| formula | space group | theory | result |
|---|---|---|---|
| BaCrP2O7 | P-1 | r2SCAN+U | electron DOS effective mass 15 m₀; NC (300 K) 1.5e+21 per cm³; gap to the next-higher conduction band in the same spin channel 0.01 eV; effective mass of holes 25 m₀; mh* (DOS) 14 m₀; effective density of states in the valence band at 300 K 1.3e+21 per cm³ |
| Li4GaF7 | F-43m, no. 216 | r2SCAN meta-GGA | electron DOS effective mass 0.67 m₀; NC (300 K) 1.4e+19 per cm³; energy of the next conduction band above the lowest one 3.46 eV; effective mass of holes 9.7 m₀; mh* (DOS) 22 m₀; effective density of states in the valence band at 300 K 2.6e+21 per cm³ |
| KFe2Cl6 | P-1, no. 2 | r2SCAN+U+rVV10 | electron DOS effective mass 25 m₀; NC (300 K) 3e+21 per cm³; gap to the next-higher conduction band in the same spin channel 0.00 eV; mh* (DOS) 14 m₀; effective density of states in the valence band at 300 K 1.3e+21 per cm³; separation of the two highest valence bands in the VBM spin channel 0.10 eV |
| Cs2NpI5Br | I4mm, no. 107 | r2SCAN+rVV10 | electron DOS effective mass 9.4 m₀; NC (300 K) 7.2e+20 per cm³; gap to the next-higher conduction band in the same spin channel 0.00 eV; effective mass of holes 5.0 m₀; mh* (DOS) 7.2 m₀; effective density of states in the valence band at 300 K 4.9e+20 per cm³ |
| TlPuCl6 | R-3, no. 148 | r2SCAN+rVV10 | electron DOS effective mass 28 m₀; NC (300 K) 3.8e+21 per cm³; gap to the next-higher conduction band in the same spin channel 0.12 eV; exchange splitting between the conduction band minima of the two spin channels 0.58 eV; effective mass of holes 5.1 m₀; mh* (DOS) 6.3 m₀ |
| C2H14N2O16P4Sc2 | P2/c, no. 13 | r2SCAN+rVV10 | electron DOS effective mass 14 m₀; NC (300 K) 1.2e+21 per cm³; energy of the next conduction band above the lowest one 0.00 eV; effective mass of holes 9.0 m₀; mh* (DOS) 13 m₀; effective density of states in the valence band at 300 K 1.2e+21 per cm³ |
| C6H8ClNO | P21/c, no. 14 | r2SCAN+rVV10 | electron DOS effective mass 18 m₀; NC (300 K) 1.9e+21 per cm³; energy of the next conduction band above the lowest one 0.00 eV; effective mass of holes 26 m₀; mh* (DOS) 20 m₀; effective density of states in the valence band at 300 K 2.2e+21 per cm³ |
| AcRe2O8Br | C2/m, no. 12 | r2SCAN meta-GGA | electron DOS effective mass 1.9 m₀; NC (300 K) 6.5e+19 per cm³; energy of the next conduction band above the lowest one 0.00 eV; effective mass of holes 37 m₀; mh* (DOS) 26 m₀; effective density of states in the valence band at 300 K 3.3e+21 per cm³ |
| beta-zirconium chloronitride | - | r2SCAN+rVV10 | electron DOS effective mass 2.9 m₀; NC (300 K) 1.3e+20 per cm³; energy of the next conduction band above the lowest one 1.09 eV; effective mass of holes 1.1 m₀; mh* (DOS) 1.0 m₀; effective density of states in the valence band at 300 K 2.7e+19 per cm³ |
| AlSiAs3 | Pnma, no. 62 | r2SCAN meta-GGA | electron DOS effective mass 0.44 m₀; NC (300 K) 7.4e+18 per cm³; energy of the next conduction band above the lowest one 0.00 eV; effective mass of holes 0.36 m₀; mh* (DOS) 0.69 m₀; effective density of states in the valence band at 300 K 1.4e+19 per cm³ |
| BaY2O4 | Pnma | r2SCAN meta-GGA | electron DOS effective mass 0.74 m₀; NC (300 K) 1.6e+19 per cm³; energy of the next conduction band above the lowest one 0.39 eV; effective mass of holes 3.2 m₀; mh* (DOS) 3.6 m₀; effective density of states in the valence band at 300 K 1.7e+20 per cm³ |
| SrZn(CO3)2 | R-3 | r2SCAN meta-GGA | electron DOS effective mass 1.0 m₀; NC (300 K) 2.6e+19 per cm³; energy of the next conduction band above the lowest one 0.78 eV; effective mass of holes 3.4 m₀; mh* (DOS) 7.5 m₀; effective density of states in the valence band at 300 K 5.2e+20 per cm³ |
| Na4Y3MoO8 | R-3m | r2SCAN+U | electron DOS effective mass 1.7 m₀; NC (300 K) 5.6e+19 per cm³; gap to the next-higher conduction band in the same spin channel 0.03 eV; effective mass of holes 2.7 m₀; mh* (DOS) 3.7 m₀; effective density of states in the valence band at 300 K 1.8e+20 per cm³ |
| Mn2PaNbO8 | P1, no. 1 | r2SCAN+U | electron DOS effective mass 1.9 m₀; NC (300 K) 6.4e+19 per cm³; gap to the next-higher conduction band in the same spin channel 0.94 eV; exchange splitting between the conduction band minima of the two spin channels 0.26 eV; effective mass of holes 3.3 m₀; mh* (DOS) 4.5 m₀ |
| aluminium oxide hydroxide | Pmn21, no. 31 | r2SCAN meta-GGA | electron DOS effective mass 0.40 m₀; NC (300 K) 6.3e+18 per cm³; energy of the next conduction band above the lowest one 3.16 eV; effective mass of holes 2.2 m₀; mh* (DOS) 5.6 m₀; effective density of states in the valence band at 300 K 3.3e+20 per cm³ |
| Ca3Rh(CN)3 | P63/m, no. 176 | r2SCAN meta-GGA | electron DOS effective mass 0.85 m₀; NC (300 K) 2e+19 per cm³; energy of the next conduction band above the lowest one 0.82 eV; effective mass of holes 3.1 m₀; mh* (DOS) 11 m₀; effective density of states in the valence band at 300 K 9.1e+20 per cm³ |
| Na3Tl2NiO6 | C2/m, no. 12 | r2SCAN+U | electron DOS effective mass 7.2 m₀; NC (300 K) 4.9e+20 per cm³; gap to the next-higher conduction band in the same spin channel 0.96 eV; effective mass of holes 4.5 m₀; mh* (DOS) 3.9 m₀; effective density of states in the valence band at 300 K 1.9e+20 per cm³ |
| LaGaF | R-3m, no. 166 | r2SCAN meta-GGA | electron DOS effective mass 1.4 m₀; NC (300 K) 4.3e+19 per cm³; energy of the next conduction band above the lowest one 0.99 eV; effective mass of holes 2.5 m₀; mh* (DOS) 7.5 m₀; effective density of states in the valence band at 300 K 5.1e+20 per cm³ |
| RuH2Cl6 | C2/c, no. 15 | r2SCAN+rVV10 | electron DOS effective mass 6.8 m₀; NC (300 K) 4.5e+20 per cm³; gap to the next-higher conduction band in the same spin channel 0.00 eV; exchange splitting between the conduction band minima of the two spin channels 1.39 eV; effective mass of holes 4.8 m₀; mh* (DOS) 5.0 m₀ |
| ordered W0.5Mo0.5TeSe | P-3m1, no. 164 | r2SCAN+rVV10 | electron DOS effective mass 1.5 m₀; NC (300 K) 4.8e+19 per cm³; energy of the next conduction band above the lowest one 0.00 eV; effective mass of holes 1.4 m₀; mh* (DOS) 2.3 m₀; effective density of states in the valence band at 300 K 8.7e+19 per cm³ |
| PbBiIO6 | P312 | r2SCAN meta-GGA | electron DOS effective mass 0.93 m₀; NC (300 K) 2.3e+19 per cm³; energy of the next conduction band above the lowest one 1.78 eV; effective mass of holes 3.8 m₀; mh* (DOS) 3.5 m₀; effective density of states in the valence band at 300 K 1.7e+20 per cm³ |
| LiGdPdSn | F-43m, no. 216 | r2SCAN meta-GGA | electron DOS effective mass 3.4 m₀; NC (300 K) 1.6e+20 per cm³; gap to the next-higher conduction band in the same spin channel 0.94 eV; effective mass of holes 0.27 m₀; mh* (DOS) 1.2 m₀; effective density of states in the valence band at 300 K 3.1e+19 per cm³ |
| K2Ag2ZrSe4 | C222, no. 21 | r2SCAN+rVV10 | electron DOS effective mass 0.42 m₀; NC (300 K) 6.8e+18 per cm³; energy of the next conduction band above the lowest one 0.66 eV; effective mass of holes 0.97 m₀; mh* (DOS) 1.1 m₀; effective density of states in the valence band at 300 K 3e+19 per cm³ |
| CsAgBaBr4 | P21/m | r2SCAN+rVV10 | electron DOS effective mass 0.40 m₀; NC (300 K) 6.4e+18 per cm³; energy of the next conduction band above the lowest one 1.19 eV; effective mass of holes 1.6 m₀; mh* (DOS) 3.6 m₀; effective density of states in the valence band at 300 K 1.7e+20 per cm³ |
| C4H6O7Sr | P21, no. 4 | r2SCAN+rVV10 | electron DOS effective mass 7.2 m₀; NC (300 K) 4.8e+20 per cm³; energy of the next conduction band above the lowest one 0.03 eV; effective mass of holes 3.8 m₀; mh* (DOS) 6.3 m₀; effective density of states in the valence band at 300 K 4e+20 per cm³ |
| C16H13NO4S | P-1, no. 2 | r2SCAN+rVV10 | electron DOS effective mass 4.5 m₀; NC (300 K) 2.4e+20 per cm³; energy of the next conduction band above the lowest one 0.33 eV; effective mass of holes 9.0 m₀; mh* (DOS) 6.3 m₀; effective density of states in the valence band at 300 K 4e+20 per cm³ |
| Ca2YWO6 | C2/m, no. 12 | r2SCAN+U | electron DOS effective mass 2.4 m₀; NC (300 K) 9.4e+19 per cm³; gap to the next-higher conduction band in the same spin channel 0.11 eV; effective mass of holes 5.8 m₀; mh* (DOS) 8.5 m₀; effective density of states in the valence band at 300 K 6.2e+20 per cm³ |
| Mg2HfSnO6 | R3, no. 146 | r2SCAN meta-GGA | electron DOS effective mass 0.43 m₀; NC (300 K) 7.2e+18 per cm³; energy of the next conduction band above the lowest one 1.90 eV; effective mass of holes 4.6 m₀; mh* (DOS) 16 m₀; effective density of states in the valence band at 300 K 1.7e+21 per cm³ |
| C6H4N2O5 | P212121 | r2SCAN+rVV10 | electron DOS effective mass 5.3 m₀; NC (300 K) 3e+20 per cm³; energy of the next conduction band above the lowest one 0.00 eV; effective mass of holes 1.9 m₀; mh* (DOS) 7.7 m₀; effective density of states in the valence band at 300 K 5.4e+20 per cm³ |
| MgInGaO4 | R3m | r2SCAN meta-GGA | electron DOS effective mass 0.27 m₀; NC (300 K) 3.6e+18 per cm³; energy of the next conduction band above the lowest one 2.75 eV; effective mass of holes 4.1 m₀; mh* (DOS) 19 m₀; effective density of states in the valence band at 300 K 2e+21 per cm³ |
| Ba8As3PBr4 | R-3m, no. 166 | r2SCAN+rVV10 | electron DOS effective mass 1.1 m₀; NC (300 K) 2.8e+19 per cm³; energy of the next conduction band above the lowest one 0.00 eV; effective mass of holes 3.6 m₀; mh* (DOS) 8.4 m₀; effective density of states in the valence band at 300 K 6.1e+20 per cm³ |
| ScNbIr2Bi2 | Pmn21, no. 31 | r2SCAN meta-GGA | electron DOS effective mass 0.29 m₀; NC (300 K) 3.9e+18 per cm³; energy of the next conduction band above the lowest one 0.08 eV; effective mass of holes 0.54 m₀; mh* (DOS) 1.3 m₀; effective density of states in the valence band at 300 K 3.6e+19 per cm³ |